{"compound": "Ca₂H₃Br", "space_group": "P3̄m1, #164", "method": "SCAN", "remark": "doubtful: it includes the strain energy of another functional's geometry", "formation energy [eV per atom]": -1.12}
{"compound": "SnGe₃", "space_group": "I4̄2d, #122", "system": "neutral interstitial H atom, calculated in a cell of 32 atoms", "method": "LDA", "density of states within about 0.4 eV of the Fermi level [states/eV per atom]": 0.139}
{"compound": "RbMgBO₃", "space_group": "P2₁3, #198", "system": "neutral O-site vacancy, calculated in a cell of 24 atoms", "method": "r2SCAN", "mean outward shift of the defect site's first shell of neighbours [Å]": -0.122, "largest shift of a host atom [Å]": 0.127}
{"compound": "Sc3GeN2", "space_group": "P63/mmc", "system": "C substituting for N, 1 in 12", "method": "SCAN+rVV10", "density of states within about 0.4 eV of the Fermi level [states/eV per atom]": 0.212}